| Crystal | Space group | System | Functional | Remark | Result |
|---|---|---|---|---|---|
| monoclinic HfO2 | P21/c | Ba on Hf's site next to N on O's site, charge +2, spin 1/2, on the O site with 3 Hf at a mean 2.08 Å, about C1 symmetry, nucleus: Hf with 6 O at 2.00 to 2.22 Å, 3.26 Å from the atom with the most spin | r2SCAN on HSE06 geometries | - | spin density integrated over the atom's Voronoi cell 0.007 electrons |
| missing O atom with 2 F atoms added, near the boundary of amorphous Hf$_{0.5}$Zr$_{0.5}$O$_{2}$ on amorphous SiO$_{2}$ | - | 1.2 Å from interface 1 on the amorphous Hf$_{0.5}$Zr$_{0.5}$O$_{2}$ side | HSE06 | one site in one model | total spin magnetization in charge state 0 0.00 Bohr magnetons |
| amorphous InGaZnO_x (In/Ga/Zn molar ratio 2/2/1) | - | hydroxyl's O at interstitial H (charge +1) | LAK with a full core hole on r2SCAN geometries | such values missed their lab check; a learned potential made the glass; some sites include a lasting rearrangement of the glass | E$_{centroid}$ (O K-edge XAS, 528–548 eV, 1 eV broadening, calibrated to expt. ZnO peak, avg. of 33 sites) 539.44 eV; lowest of 33 site-resolved oxygen K-edge absorption centroids (taken from 528 to 548 eV, spectra broadened by 1 eV and calibrated to the experimental ZnO peak) 538.94 eV; center of gravity of the O K-edge absorption spectrum between 528 and 548 eV (broadened by 1 eV, calibrated against the measured peak of ZnO, highest of 33 sites) 540.22 eV; 1σ(E$_{centroid}$) for O K-edge XAS over 33 sites 0.28 eV; site-averaged O K-edge XANES centroid for O coordinated by 2 Ga (3 sites, range 528–548 eV, broadening 1 eV, aligned to the experimental ZnO peak) 539.75 eV |
| WS$_{2}$, 6 layers, stacking sequence AbA/BcB/CaC/AbA/CaC/BcB | - | bottom-up stacking notation, uppercase anions | HSE06-D3(BJ) on r2SCAN+rVV10 geometries | not checked against measurements | electrostatic potential offset between vacuum plateaus (top minus bottom) -49.6 mV; P_2D (out of plane, positive upward) -0.439 pC/m |
| monoclinic ZrO2 | P21/c | Ta on Zr's site next to interstitial H, charge -1, C1 symmetry, local vibrational mode: the 3rd highest of 3 | r2SCAN | - | harmonic wavenumber 987 cm^-1; harmonic wavenumber ν̃ with a nearby oxygen-16 atom replaced by oxygen-18 982 cm^-1 |
| InP (space group F-43m) doped with Ca to 1.2×10²¹ cm⁻³ (6.25% substitution of In) | - | periodic doping, neutral charge state, lattice vectors held at pristine r2SCAN+rVV10 values, SOC off | r2SCAN | the same calculation in HSE06 missed its lab check | absorption-edge blueshift of the pristine host in the rigid-band approximation (RBA) at equivalent hole doping 0.519 eV; optical effective mass of the undoped host at the same hole concentration in the rigid-band approximation 0.540 m₀; unscreened ħω_p (undoped host, rigid bands, same hole concentration) 1.77 eV |
| Mn in place of Mo at the coincidence heterointerface of tetragonal MoSi$_{2}$(110) and O-terminated trigonal α-quartz SiO$_{2}$(0001) | - | 1.59 nm² of interface per solute atom, surface cell ratio 9:7, relative rotation 19°, residual SiO$_{2}$ strain 4.4% / 4% | RPBE | the same calculation in r2SCAN missed its lab check; an idealized interface, with no sites tried inside the SiO2; the partner has distorted; the conductor would break within itself first; the fracture surfaces are metastable; the bare oxygen-rich face may have a lower form | Rice-Wang strengthening energy per solute atom (positive = strengthening, negative = embrittling), solute remaining on the MoSi$_{2}$ surface -0.17 eV |
| surface reaction SiBrI$_{3}$* → SiI$_{3}$* + Br* over ZrSi$_{2}$(021), Si-terminated, axes c < a < b | - | - | harmonic transition-state theory on rev-vdW-DF2 | this method missed its lab check on barriers; an adsorbed state has a lower form, perhaps behind a barrier; the surface itself rearranges; only an estimate, as no saddle converged | log10 k$_{f}$(200 °C) in s⁻¹ 11.2; log10 k$_{f}$(300 °C) in s⁻¹ 11.2; log10 k$_{f}$(400 °C) in s⁻¹ 11.3 |
| quartz-type GeO$_{2}$ | - | N$_{\mathrm{O}}$-P$_{\mathrm{Ge}}$ pair, charge 0, C1 symmetry, local vibrational mode: the highest of 7, shared by the defect's P and N | r2SCAN | its lab check passed, but had no case like this | harmonic wavenumber 1256 cm^-1; harmonic vibrational frequency with the defect's ¹⁴N replaced by ¹⁵N 1224 cm^-1 |
| anatase TiO$_{2}$ co-doped with 1 Pb on Ti and 2 F on O sites per 16 formula units | - | most stable ordering identified (P$\bar{4}$m2), optimized at zero stress, undistorted anatase axes labeled so that a ≤ b, single-domain state at 0 K and fixed strain | r2SCAN+rVV10 with PBEsol's Born charges and ε∞ | this method missed its lab check | average static dielectric constant 42.1; a-axis static dielectric constant 49.8; static dielectric constant along b 49.8; static ε$_{r}$ along c 26.6 |
| Ni(111) clean surface | - | reaction SiMe3(NMe2) → SiMe3* + NMe2* (dissociative adsorption), in-plane supercell area 0.83 nm² | r2SCAN+rVV10 | not checked against measurements; other bonds change too | overall reaction energy, from the separated reactants to the product -1.25 eV |
| a-InGaO (In:Ga = 1:2) | - | O atom (neighbours Ga at 1.85 Å (which has 4 O), Ga at 1.92 Å (4 O), In at 2.11 Å (5 O); 2.26 Å from the defect) at an O vacancy (charge +2; the missing O was bonded to 1 In and 2 Ga; nearest metals Ga at 2.0 Å, Ga at 2.3 Å, In at 2.5 Å, Ga at 2.9 Å and Ga at 3.1 Å), convolved with a 1 eV broadening function, energies calibrated on the observed peak of ZnO | r2SCAN with a full core hole | such values missed their lab check; a learned potential made the glass | leading-edge position of the O K-edge XAS at σ$_{abs}$ = 0.25 Mb 532.42 eV; E$_{centroid}$ (O K-edge XAS, 528–548 eV) 538.48 eV; energy of the 1st of 4 peaks in the oxygen K-edge X-ray absorption spectrum 533.9 eV; absorption peak position E$_{peak}$ at the O K edge (peak 2 of 4) 535.5 eV; oxygen K-edge NEXAFS peak position (3rd peak out of 4) 538.5 eV; energy position of peak 4 of 4 in the O K-edge X-ray absorption near-edge structure 545.7 eV |
| a single Cu adatom on bare C54-TiSi2(001) | - | including any reaction with the surface | RPBE | the same calculation in r2SCAN+rVV10 missed its lab check; may include a change of the surface itself; it reacts with the surface, and a lower structure may well be missing; the thin slab distorts; the surface is metastable, as it has a lower form | energy released on adsorbing a free atom from vacuum (positive if exothermic) 3.52 eV |
| Hf diffusion along the coincidence interface of Rh(111) with Ti-terminated TiN(111) | - | matched at 16:13 surface cells, rotated by 13.9°, TiN strained by -0.4% and -0.4% | PBEsol | the same calculation in r2SCAN missed its lab check; an idealized interface | energy of substitutional Hf relative to the lowest-energy Hf configuration there 0.00 eV |
| hydroxylated α-cristobalite SiO$_{2}$(101) (single silanols, 4.9 OH/nm²) | - | reaction O-SiH2(NHtBu)* + NH3 → O-SiH(NH2)(NHtBu)* + H2 (co-reactant's ligand exchange; following O-H* + SiH2(NHtBu)2 → O-SiH2(NHtBu)* + tBuNH2; the grafted Si is bonded to one O of the surface), A$_{cell}$ = 1.63 nm² | RPBE//r2SCAN+rVV10 | r2SCAN+rVV10 missed its lab check on barriers; a higher saddle may lie on the way | intrinsic activation energy (adsorbed state to transition state) 1.67 eV; energy of the transition state with respect to the infinitely separated reactants 1.31 eV |
| BH$_{2}$ adsorbed on Ir(211) precovered with 1.6 hfac per nm² | - | 1.82 nm² cell, hfac: hexafluoroacetylacetonate | optB88-vdW//rev-vdW-DF2 | the same calculation in rev-vdW-DF2 missed its lab check on clean surfaces; an adsorbed state may be short-lived | E$_{f}$ (vs. BH$_{3}$(g), H$_{2}$(g)) -1.95 eV |
| bixbyite In$_{2}$O$_{3}$ | - | Mo$_{\mathrm{In}}$-F$_{\mathrm{i}}$ pair, charge +1, spin 1/2, on the In site with 6 O at a mean 2.19 Å, about C1 symmetry, nucleus: F with 1 Mo at 2.07 Å, 2 In at 2.21 to 2.37 Å and 2 O at 2.30 to 2.36 Å, part of the defect, 2.07 Å from the atom with the most spin | HSE06 | in a test radical the isotropic part was over 25% off the all-electron value | ¹⁹F principal hyperfine coupling constant (smallest in magnitude) -6.75 MHz; intermediate-magnitude principal value of the ¹⁹F hyperfine tensor -20.8 MHz; ¹⁹F principal hyperfine coupling constant (largest in magnitude) 51.1 MHz; core-polarisation correction to a$_{iso}$(¹⁹F) -5.07 MHz |
| first intermediate of hydrolysis of the Si-O bond of the SiO$_{2}$ cluster model Si(OH)F$_{2}$-OSiH$_{3}$ in water | - | 1 further explicit water, in pure water, associative path; at this point: adduct | ωB97M-V/SMD//B3LYP-D4 | - | Wiberg bond index of the Si–O bond to the leaving group 0.70; intrinsic atomic orbital partial charge on the central silicon atom 1.98 e; q$_{IAO}$(leaving O) -1.03 e |
| amorphous InGaZnO_x (In/Ga/Zn molar ratio 2/3/1) | - | O atom (neighbours Zn at 1.96 Å (which has 4 O), Zn at 2.02 Å (4 O), In at 2.15 Å (5 O), In at 2.20 Å (5 O)), melt-quench model no. 1, without defects, 1 eV smearing, energy calibration from the experimental ZnO peak position | r2SCAN with a full core hole | such values missed their lab check; a learned potential made the glass | leading-edge position of the O K-edge XAS at σ$_{abs}$ = 0.25 Mb 531.81 eV; E$_{centroid}$ (O K-edge XAS, 528–548 eV) 538.62 eV; energy of the 1st of 3 peaks in the oxygen K-edge X-ray absorption spectrum 533.0 eV; absorption peak position E$_{peak}$ at the O K edge (peak 2 of 3) 535.2 eV; oxygen K-edge NEXAFS peak position (3rd peak out of 3) 545.9 eV |
| cubic RhAl | No. 221 | Ta$_{\mathrm{Rh}}$ center | r2SCAN | not checked against measurements | dissolution energy of Ta with elemental bulk Ta and Rh as reference states 3.54 eV |
| the reaction Ni(PF3)4* → Ni(PF3)3* + PF3* on Ni/Si-terminated NiSi(111) | - | - | harmonic transition-state theory on r2SCAN+rVV10//rev-vdW-DF2 | the same calculation in rev-vdW-DF2 missed its lab check on barriers | log10 of the reactive sticking coefficient at 300 °C -8.4 |
| a-InZnO (In:Zn = 1:2) | - | O atom (neighbours Zn at 1.98 Å (which has 4 O), Zn at 2.05 Å (4 O), Zn at 2.09 Å (5 O), In at 2.33 Å (5 O)), melt-quench model no. 5, without defects, 1 eV smearing, energy calibration from the experimental ZnO peak position | LAK with a full core hole on r2SCAN geometries | not checked against measurements; a learned potential made the glass | O K-edge σ$_{abs}$ at peak 1 of 2 0.99 Mb; O K-edge XAS peak cross-section (peak 2 of 2) 0.95 Mb |
| the gas-phase protolysis V(N(CH3)2)4 + HCOOH → V(N(CH3)2)3(HCOO) + HN(CH3)2 | - | - | PW6B95-D3(BJ)//ωB97X-D3(BJ) | the same calculation in ωB97M-V missed its lab check on activation energies | doublet TS enthalpy relative to isolated reactants (T = 298 K) -32.0 kJ/mol |
| H at an O vacancy site in amorphous In Sn oxide with In and Sn in the atomic ratio 9:1 | - | mean across sites, E$_{F}$ at CBM, reservoirs ½O$_{2}$ and ½H$_{2}$ | HSE06 | a learned potential made the glass; not checked against measurements; some of its traps are shallow in r2SCAN, and may ionise in a larger cell | energy required to form the defect in charge state +1 2.38 eV |
| β-Ga$_{2}$O$_{3}$(010) fluorinated to 2.9 terminal F and 8.7 bridging F per nm² | - | etch step *GaF3 + *O + HF(g) + H2O(g) → *GaF3-F + *O-H + H2O(g) (HF splitting its H-F bond over GaF3 and O, with H2O as the proton's relay), A$_{cell}$ = 1.37 nm² | r2SCAN+rVV10 | the saddle covers only a later part of the step; the surface is metastable, as it has a lower form; charges from the smooth valence density | transition-state Bader charge q of the reacting gallium atom 2.10 e; transition-state Bader charge q of the reacting fluorine atom -0.72 e |
| the reaction Al(EtCp)(CH3)2* → Al(CH3)2* + (EtCp)* on Al/Ru-terminated RuAl(110) | - | - | rev-vdW-DF2 | further bonds break past the saddle | d$_{TS}$(Al-C), breaking bond 2.75 Å; imaginary frequency of the transition state (magnitude, rigid slab) 124 cm^-1; q$_{Bader}$(ads) at the TS -0.11 e; ZPE correction to the forward barrier 0.00 eV |
| InGaZnO$_{4}$ with an amorphous structure | - | reaction In-O + HF → In-F + H-O of one molecule with one In-O bond, one site picked for a low TS, d(In–O) = 2.2 Å, CN(attacked In) = 5 O, CN(leaving O) = 2 Zn + 2 In, angles to the bond at O = 103°, 104°, 105° | rev-vdW-DF2 on r2SCAN+rVV10 geometries | the same calculation in r2SCAN+rVV10 missed its lab check on reaction energies; a learned potential made the glass; other bonds change too; the search is unsure in glasses with a metal; the molecule falls apart with no barrier; includes a lasting rearrangement of the glass | ΔE$_{r}$ with respect to the isolated gas molecule and the empty glass host (exothermic if < 0) -0.82 eV |
| cubic Ga$_{7}$AlAs$_{8}$ | No. 216 | Hf$_{\mathrm{Ga}}$ center, ordered alloy, 24g Wyckoff site, 4-fold As coordination, average bond length 2.46 Å | r2SCAN with HSE06 band edges | this method missed its lab check on levels | zero-phonon line energy E$_{ZPL}$ for capture of a hole by the defect with charge 0 1.29 eV; d$_{FC}$ (hole capture, initial charge state 0) 0.07 eV; spectral width of the emission at T = 300 K (h⁺ capture, initial q = 0) 0.14 eV |
| InP | - | Be$_{\mathrm{In}}$-P$_{\mathrm{In}}$ pair, lowest formation energy configuration for each q | r2SCAN | - | P$_{min}$ (q = 0), lowest principal value of the elastic dipole tensor P$_{ij}$ (P > 0 for expansion) -18.6 eV; middle principal value of the elastic dipole tensor P$_{ij}$ at q = 0 (positive = expands the crystal) -18.0 eV; largest principal value of the elastic dipole tensor in charge state 0 (positive for lattice expansion) -9.4 eV |
| lone Rh adatom at a square-microfaceted A step on Ag(111) | - | - | transition-state theory on PBEsol with r2SCAN+rVV10's prefactor | the same calculation in r2SCAN+rVV10 missed its lab check on barriers; the adatom is metastable, as it's lower once it enters or rearranges the surface; the prefactor is assumed, and may be tenfold off; only a scale, as the barrier is under 3 kT | exchange rate per path for step descent at 250 °C 1.5e+11 s⁻¹; exchange rate per path for step descent at 400 °C 2.5e+11 s⁻¹ |
| amorphous ZrO$_{2}$ film with TiN(001) top and bottom electrodes and 5.2 × 10¹⁴ cm⁻² of extra oxygen | - | O atom (bonded to 2 Zr at 1.96 to 2.11 Å with an angle of 120°; 1.4 Å from the defect's centre; 4.3 Å into the amorphous ZrO2 from the electrode's outer plane) at an O vacancy (4.1 Å into the amorphous ZrO2 from the electrode's outer plane) in a stack | LAK ΔSCF on r2SCAN geometries | atoms' shifts narrowly missed their lab check; one small model of the interface; includes a wider rearrangement of the stack; atoms move off their sites; a lower structure may be missing; the shift's zero is unsure by a few tenths of an eV | O 1s binding energy shift with respect to the average in defect-free amorphous ZrO$_{2}$ at 3–5.5 Å from the metal 0.31 eV |
| cubic Mo$_{3}$Si | No. 223 | P$_{\mathrm{i}}$ center, other low-energy P position, neighbors Mo ×5 and Si ×2, 1.22 Å to the nearest regular Mo lattice site, off-site host Mo | PBEsol on rescaled r2SCAN geometries | not checked against measurements | E − E$_{min}$, E$_{min}$ being r2SCAN's most stable P site (1 Si and 3 Mo neighbours, host Si off its ideal sites), without zero-point correction -0.01 eV |